Calculated properties

Calculations on the reaction O-AlEt2* + H2O2 → O-AlEt(OOH)* + C2H6 (co-reactant's ligand exchange; following O-H* + AlEt3 → O-AlEt2* + C2H6; the grafted Al is bonded to one O and one OH of the surface) on α-cristobalite SiO2(101) slab with 4.9 single Si–OH groups per square nanometer of surface (slab area 1.63 nm² per cell) with HSE06-D3(BJ)//r2SCAN+rVV10 with a ωB97M-V cluster correction (remark: r2SCAN+rVV10 missed its lab check on barriers) yield an activation barrier (from the adsorbed state) of 0.97 eV, a transition-state energy (relative to the separated reactants) of 0.11 eV and a reverse barrier (from the adsorbed products) of 1.40 eV.